monoclinic HfO2 (P21/c), interstitial C, net spin 1 μB at charge -1 and 0 μB at charge -2, in a metastable form at charge -1
functional: HSE06
remark: one charge is never the lowest (negative U); such values missed their lab check
free-to-bound emission linewidth at 0 K (electron capture in charge state -1): 0.51 eV